First-principles data

formula, space group, case, method, remark, result
sphalerite zinc telluride, -, "H interstitial defect complexed with a Te vacancy, ground-state configuration in each charge state", r2SCAN, not checked against measurements, "minimum eigenvalue of the elastic dipole tensor P(q = +1), electron chemical potential at the VBM (positive for a defect that expands the host) -5.5 eV; intermediate principal value of the elastic dipole tensor (positive = expansive) for charge state +1, Fermi level at the VBM 2.3 eV; largest principal value of the elastic dipole tensor in charge state +1 with the Fermi level at the VBM (positive for lattice expansion) 2.9 eV"
adsorbate-free Ru(0001), -, "band of the in-plane vibration of H bonded to three Ru (the lower in wavenumber of 2 such; one mode per cell) at the reacting site after the step NMe2* → MeN=CH2* + H* (earlier: NMe2 is adsorbed alone), in-plane cell area of 1.0 nm²", PBEsol, such values missed their lab check in r2SCAN+rVV10; the product may have lower forms, wave number (harmonic) 824 1/cm
MoI4 on Si/Mo(110) at an Si precoverage of 10.7 atoms/nm², -, in-plane cell area 1.12 nm², optB88-vdW//rev-vdW-DF2, the same calculation in rev-vdW-DF2 missed its lab check on clean surfaces; an adsorbed state may be short-lived, binding energy to the surface (negative if bound) -2.95 eV
(2×1) Si0.5Ge0.5(100) with one chlorine atom chemisorbed on each atom of the surface dimers, -, "etch step (*Si)SiCl3 + HCl(g) → *SiH + SiCl4(g) (HCl breaking the last Si-Si back bond; once the site has reacted with 2 HCl), cleaving the 2.38 Å bond of the Si initially bound to Cl (2.04, 2.04, 2.04 Å) and a second Si (2.38 Å), 1.22 nm² slab cell", r2SCAN+rVV10, not checked against measurements; includes the strain of a crowded layer; one random arrangement of the alloy, energy change on adsorption of the intact reactant (negative if bound) -0.17 eV
"MoTe2 (2H polytype, P63/mmc) containing 5.4×10²⁰ W atoms per cm³ on 4.17% of its Mo lattice sites", -, "bulk layered compound, periodic impurities in the neutral charge state, lattice vectors from r2SCAN+rVV10 before doping, SOC off", TASK on r2SCAN+rVV10 geometries, not checked against measurements, host-core-aligned shift of the valence band maximum (VBM) with doping -0.001 eV; spectral weight retained by the valence band edge 100 %; W-projected weight of the valence-band edge 2.3 %; doping-induced conduction band edge shift (aligned at the host cores) 0.003 eV; spectral weight retained by the conduction band edge 98 %; projection of the CBM state onto W 1.6 %
GaN, P63mc, "ordered alloy with Sc on 1 of 4 Ga sites, wurtzite structure, neutral Ga3ScN4 cell of symmetry P3m1, Sc fills whole (0001) planes, in shear on (10-10) along [-12-10], other stresses relaxed", r2SCAN, "a metastable form, as the cell has a lower one with no load", d(Ga–N) of the most stretched bond at shear strain γ = 0% 1.982 Å; d(Ga–N) of the most stretched bond at shear strain γ = 1.4% 1.986 Å; d(Ga–N) of the most stretched bond at shear strain γ = 3.5% 1.992 Å; d(Ga–N) of the most stretched bond at shear strain γ = 7% 2.003 Å; d(Ga–N) of the most stretched bond at shear strain γ = 10.5% 2.015 Å; d(Ga–N) of the most stretched bond at shear strain γ = 14% 2.026 Å
Ga substituting for Al near the a-Al2O3/a-InGaZn4O7 interface, -, "5.1 Å into the amorphous Al2O3 from interface 2, at a site bonded to 5 O, Fermi level at the VBM of amorphous InGaZn4O7, against α-Ga and fcc Al", HISS, one site in one model; a hybrid's energy for a metal is a doubtful reference; not checked against measurements, formation energy of the defect with charge q = 0 3.08 eV
aqueous oxidation of the Si-B bond of SiH2(OH)-BH3⁻ (a cluster model of boron-doped silicon) by peracetic acid with HF, -, "+3 explicit H2O, [preassociated etchant] = 1 M, one-step oxidation", ωB97M-V/SMD//B3LYP-D4, this method missed its lab check, "electronic energy of the reactant complex relative to the isolated reactants -38.1 kJ mol⁻¹; electronic energy of the transition state relative to the separated reactants (Si-O forms, B-O forms, Si-B breaks and O-O breaks) 44.1 kJ/mol; electronic energy change from the isolated reactants to the product complex -543.6 kJ mol⁻¹"
α-cristobalite SiO2(101) with 4.9 single silanols per nm², -, "reaction Ge-O-H* + ZrCl4 → Ge-O-ZrCl3* + HCl (next cycle's ligand exchange; following O-H* + GeCl4 → O-GeCl3* + HCl and then O-GeCl3* + H2O → O-GeCl2(OH)* + HCl and then O-GeCl2(OH)* + H2O → O-GeCl(OH)2* + HCl and then O-GeCl(OH)2* + H2O → O-Ge(OH)3* + HCl; the grafted Ge is bonded to one O of the surface), 1.63 nm² cell", r2SCAN+rVV10, -, ZPVE correction to ΔE‡ referenced to the adsorbed reactants -0.13 eV; ZPE correction to the TS energy (relative to separated reactants) -0.12 eV; ZPE correction to E_ads (before reaction) 0.00 eV; ZPE correction to the reaction energy from separated reactants to separated products -0.13 eV
the reaction SiCl3OH* → SiCl3* + OH* on Si-terminated Mo3Si(110) precovered with 11.8 O per nm², -, 1.35 nm² cell, harmonic transition-state theory on r2SCAN+rVV10//rev-vdW-DF2, "the same calculation in rev-vdW-DF2 missed its lab check on clean surfaces' barriers; the layer has a lower arrangement that the search missed; the surface itself rearranges; only an estimate, as no saddle converged", "log10(sr) at 300 °C, with sr the reactive sticking coefficient without blocking by the layer -13.6"
amorphous gallium zinc oxide with an atomic Ga:Zn ratio of 1:1, -, "O atom (bonded to 2 Ga and 1 Zn; 1.90 Å from the defect) at interstitial H (charge +1; as a hydroxyl; nearest metals Zn at 2.4 Å, Zn at 2.4 Å, Zn at 2.6 Å, Ga at 2.7 Å and Zn at 2.7 Å)", r2SCAN, "not checked against measurements; a learned potential made the glass; includes a lasting rearrangement of the glass; without the cell's charged background, about 0.2 eV higher per unit of positive charge; with the core hole its sign may differ", O 1s BE shift (initial state only) vs. mean O BE of the defect-free film 0.64 eV; defect-induced initial-state shift in the O 1s binding energy of the same atom 0.35 eV
OH adsorbed on Rh(111) precovered with 1.9 (Cp) per nm², -, 1.57 nm² cell, RPBE//rev-vdW-DF2, the same calculation in rev-vdW-DF2 missed its lab check on clean surfaces; the clean surface's cell may differ in width, change in E_ads with respect to the pristine surface (positive = less strongly bound) -0.02 eV